Ga on As's site in zinc-blende GaAs in F-43m (net spin 3 μB at charge +1 and 2 μB at charge 0) was studied in HISS + one-dimensional multiphonon theory with HSE06 coupling (remark: the spin is unsure; such values missed their lab check badly, and real capture can be far faster), where its σ_p (direct multiphonon, 300 K, q = 0) equals 4.9e-14 cm².
Within r2SCAN on HSE06 geometries, a Re dopant on an Al site in w-AlN (charge -1, spin 5/2, about C3v symmetry, nucleus: N with 4 Al at 1.89 to 1.90 Å, 3.26 Å from the atom with the most spin) (remark: in a test radical the isotropic part was over 25% off the all-electron value) is found to have an isotropic hyperfine parameter A_iso of ¹⁴N of 1.74 MHz and an axial part b of the ¹⁴N hyperfine interaction (A∥ = a_iso + 2b) of 0.28 MHz.
A Si dopant on a Hf site paired with Li in an interstitial position in monoclinic HfO₂ (charge +1, atom: O with 1 Si at 1.80 Å, 1 Li at 1.99 Å and 2 Hf at 2.30 to 2.34 Å, 1.8 Å from the defect) was studied in DFT (r2SCAN), where its net Bader charge on O in the ground state equals -1.50 e and its O Bader charge variation ΔQ with respect to the perfect lattice equals -0.21 e.
Within DFT (PBEsol), Cr at the Σ7 (321)[1̄11] symmetric tilt grain boundary in bcc Mo (one solute atom per 0.93 nm²) (remark: only its sign in r2SCAN was checked against measurements) is found to have a ΔW_sep per solute atom (Rice-Wang), solute at the most stable site of either fracture surface, negative for embrittlement of 0.66 eV.
A Na dopant on an Al site in tetragonal ordered AlSb₀.₅As₀.₅ in #115 (an ordered alloy) was studied in DD-RSH-CAM (remark: may be too deep), where its PL FWHM (300 K, electron capture, initial charge -1) equals 0.26 eV.
Within RPBE, interfacial diffusion of Al at the Cu(111)/Ti(0001) coincidence interface (matched at 4:3 surface cells, rotated by 30°, Ti strained by -0.6% and -0.6%) (remark: the same calculation in r2SCAN missed its lab check; an idealized interface; may depend on the cell's width) is found to have an activation energy in the easiest direction minus the bulk value of -0.29 eV and an activation enthalpy of s·δ·D_gb relative to volume diffusion, lowest-energy direction of -0.33 eV.
Within r2SCAN+rVV10, Na-Al co-doped wurtzite ZnO with 25% Na and 25% Al on the cation sites (stress-free, one quasi-random Zn24Na12Al12O48 cell) is found to have an ECN(Zn) of 3.7, an average bond distance of Zn to its bonded neighbors of 1.961 Å, an ECN(Na) of 4.0, an average bond distance of Na to its bonded neighbors of 2.204 Å, an ECN(Al) of 3.7 and an average bond distance of Al to its bonded neighbors of 1.774 Å.
Within r2SCAN+rVV10, a polar Pca2_1 HfO₂(001) slab between the Ti faces of two TiC(111) electrodes shorted together (8 cation planes thick, rock-salt TiC strained to fit the film, abrupt single-domain model, polarization counted from cubic fluorite) (remark: not checked against measurements; the film became distorted at an interface) is found to have a ratio of the out-of-plane polarization in the middle of the film to that of the bulk of 93 %.